compound  symmetry  functional  V/N [Å³/atom]
layered LiRhO2  R-3m  MACE-MPA-0 (machine-learned potential)  10